Calculated properties

Formula	Symmetry	Theory	Result	measured
promethium ruthenium phosphide PmRu₂P₂	I4/mmm, no. 139	PBEsol, quasi-harmonic to first order	mean linear thermal expansion at 300 K by PBEsol 9.3 10⁻⁶/K; mean linear thermal expansion from 300 to 1000 K by PBEsol 10.0 10⁻⁶/K; mean Grüneisen parameter at 300 K by PBEsol 1.78	-
RbSCN	R3m	HSE06	calculated least direct gap 5.48 eV	-
palladium silver hydride PdAgH₂	R-3m, no. 166	r2SCAN	density 8.87 g/cm³; cohesive energy 2.89 eV/atom; states at Fermi level 0.131 per eV per atom	-
Li-Ho-Al compound LiHo₂Al	Fm-3m, no. 225	r2SCAN	density 6.38 g/cm³; energy above competing phases 9 meV/atom; states at Fermi level 0.63 per eV per atom	-
sodium calcium tantalum oxide Na₂CaTa₂O₇	I4/mmm, no. 139	HSE06	calculated least direct gap 4.13 eV; density 5.90 g/cm³; energy above competing phases 44 meV/atom	-
cesium vanadium molybdenum oxide CsVMoO₆	Ima2, no. 46	r2SCAN	volume 14.8 Å³/atom	-
indium aluminum nitride InAl₂N₃	Cmc2₁, no. 36	r2SCAN+rVV10	density 4.94 g/cm³; energy above competing phases 4 meV/atom; cohesive energy 5.25 eV/atom	-
Na-Cd compound NaCd₂	P6/mmm, no. 191	r2SCAN	phonon-limited resistivity at 300 K along the best direction in r2SCAN 11.00 μΩ cm; ratio of the highest to the lowest resistivity by direction in r2SCAN 1.09; phonon-limited resistivity at 77 K by Ziman's formula in r2SCAN 2.69 μΩ cm; rise of the phonon-limited resistivity with temperature at 300 K in r2SCAN 0.34 % per K; Drude lifetime of the electrons at 300 K in r2SCAN 8.5 fs; plasma energy in r2SCAN 7.02 eV	-
Cd3SnSe5	P1	r2SCAN+rVV10, averaged at 300 K	mean hole mass 0.61 mₑ	-
Na₂SiAs₂	Ibam, no. 72	r2SCAN+rVV10	density 3.17 g/cm³; energy above competing phases -21 meV/atom; cohesive energy 3.11 eV/atom	-
Ca-Tl compound CaTl₃	Pm-3m, no. 221	anisotropic Eliashberg theory in PBEsol	superconducting temperature by anisotropic Eliashberg theory 1.9 K	superconducting temperature = 2 K
zinc molybdenum nitride ZnMoN₂	P6₃mc, no. 186	r2SCAN	volume 10.5 Å³/atom	-